Calculated properties

NaMo2O4 [I41/amd] | WC (remark: doubtful: the average over energy may be far from the value at the Fermi level itself, and can even change the other way) | D(E) averaged from about 0.4 eV below to about 0.4 eV above E_F: 0.497 states/eV per atom
Ag17La2 [R-3m] | rev-vdW-DF2 | D(E) averaged from about 0.4 eV below to about 0.4 eV above E_F: 0.459 states/eV per atom